DFT (LDA) run on wurtzite AlP in No. 186 (remark: without LO-TO splitting) finished: highest phonon wavenumber at q = 0 (without LO–TO splitting) = 438 1/cm